First-principles data

Calculations on tetragonal EuSrTi2O6 (I-42m) with PBEsol+SOC yield a computed band gap of 0.0 eV.
With r²SCAN, we obtain for monoclinic CePd2Al3In5 (Cm) (-1.5% biaxial strain in the (100) plane) a density of states within about 0.4 eV of the Fermi level of 0.377 states/eV per atom, a spin polarisation near the Fermi level of 30.51 % and a largest spin moment on one atom of 0.992 μB.
Calculations on rock-salt CoN with MS-PBEl yield a volume of 8 Å³ per atom.
Calculations on tetragonal NpAsS (P4/nmm) (+0.5% biaxial strain in the (001) plane) with r²SCAN yield a volume of 22 Å³ per atom.
Calculations on monoclinic C7H4F2Se (P2_1/m) with PBEsol+D3(BJ) yield a computed smallest direct gap of 1.224 eV.
Calculations on rhombohedral Bi6O8S (R-3) with r2SCAN0 yield a computed smallest direct gap of 3.894 eV.
With GGA-PBEsol, we obtain for PdTlSe (C2/m) (remark: doubtful: it relaxed to a cell whose proportions differ from the given one's by over 8%) a volume of 24 Å³ per atom.
Calculations on orthorhombic Mg2CdY3Cu3 (Amm2) (-0.75% biaxial strain in the (001) plane) with HSE yield a volume of 21 Å³ per atom.
With WC, we obtain for Hf6ZnBi2 (P-62m) a computed band gap of 0.0 eV.
With HISS, we obtain for TaNbIr10 (C2/m) a volume of 14 Å³ per atom.
Measurements on BaMoO4 (scheelite, I41/a) at ambient pressure find an optical gap of 4.5 eV (powder, ball-milled 5 h at 500 rpm, crystallite size 24 nm, UV-Vis absorption). Calculations on tetragonal BaMoO4 (I4_1/a) (at 16 GPa) with DSH yield a computed smallest direct gap of 6.718 eV.
With r2SCAN+rVV10, we obtain for monoclinic Sn2H2Cl4 (P2_1/c) (+2% biaxial strain in the (001) plane, other dimensions held) a mean distance to the nearest neighbour of 2.023 Å, a shortest distance from Cl to its first shell of neighbours of 2.334 Å and a longest distance from Cl to its first shell of neighbours of 2.356 Å.
Calculations on trigonal Mg3Nb6O11 (P-3m1) with LC-ωPBE yield a computed smallest direct gap of 6.805 eV.
With DD-PBE0, we obtain for hexagonal Sb2Si3S9 (P6_3/m) (-1% biaxial strain in the (0001) plane) a computed band gap of 2.8 eV.
Calculations on orthorhombic Y3TaO7 (Cmcm) (+2.25% shear strain between [001] and [100]) with GGA-PBEsol (remark: doubtful) yield an electron effective mass of 0.97 electron masses.
Calculations on monoclinic Ca2Fe2Pb2C (C2/m) with GGA-PBEsol yield a volume of 20 Å³ per atom.
Calculations on C12H24N2S2 (P-1) with HSE06+D3 yield a volume of 9 Å³ per atom.
With r²SCAN, we obtain for tetragonal Fe5CoRh2 (I4/mmm) a magnetic moment of 2.3 μB per atom.
Calculations on rhombohedral KClF6 (R-3m) with BLYP+D3 (remark: doubtful) yield an electron effective mass of 1.50 electron masses.
As measured, CrPO4 (β, CrVO4 type, Cmcm) has an ordered moment of 2.5 μB (for Cr, neutron diffraction). With mBJ, we obtain for β-CrPO4 (spins ferromagnetic) a largest spin moment on one atom of 2.755 μB.
With GGA-PBEsol, we obtain for Pt3AuZn4 (P4/mmm) (+1% uniaxial strain along [100]) a density of states within about 0.2 eV of the Fermi level of 0.244 states/eV per atom, an energy relative to the unstrained cell of 0.532 meV/atom and a uniaxial stress, positive in tension of 1.341 GPa.
With GGA-PBEsol, we obtain for LaNiAs (P63/mmc) a density of states within about 0.2 eV of the Fermi level of 0.429 states/eV per atom.
Calculations on monoclinic Ag2ZnSiO4 (Pc) with GGA-PBEsol yield an electron effective mass of 0.31 electron masses.
Calculations on orthorhombic In7GaP2As6 (Pmm2) with GGA-PBEsol yield a volume of 27 Å³ per atom.
Calculations on BaCaAg2As2 (P-3m1) (+1.5% uniaxial strain along [11-20]) with r²SCAN yield an energy relative to the unstrained cell of 1.713 meV/atom and a uniaxial stress, positive in tension of 1.499 GPa.
Calculations on rhombohedral AlB6As7 (R3) with HSE yield a density of 4.956 g/cm³, a mean distance to the nearest neighbour of 2.090 Å, a lattice constant a of 9.169 Å, a lattice constant c of 8.509 Å and a mean distance from the As site to its first shell of neighbours of 2.085 Å.
With TM, we obtain for Mg5Zn3S8 (Pm) (remark: doubtful: it includes the strain energy of another functional's geometry) a formation energy of -1.2 eV per atom.
Calculations on Mg3Y3PtCu2 (P-62m) with OFR2 yield a volume of 21 Å³ per atom.
Calculations on ZrTaGaC (P-3m1) (P-3m1 order with 0% unlike pairs) with GGA-PBEsol yield a volume of 15 Å³ per atom.
With PET-OMat-S (machine-learned potential), we obtain for monoclinic NaIn2GaI4 (P2/m) (remark: without LO-TO splitting) a highest zone-center phonon of 115 cm⁻¹.
Calculations on In6N4PAs (P3m1) with r²SCAN yield a formation energy of 0.0 eV per atom.
Calculations on Sr2Ca4SeTe5 (C2/m) (-2% uniaxial strain along [010]) with r²SCAN (remark: doubtful) yield an electron effective mass of 0.36 electron masses.